First-principles data

| Crystal | Space group | System | Functional | Defect formation enthalpy at mid-gap E_F under the growth conditions most favourable to the defect [eV] |
|---|---|---|---|---|
| BeSiAs2 | P-4m2 | interstitial H | the study of a defect (r2SCAN, against HSE06's band edges) | 2.00 |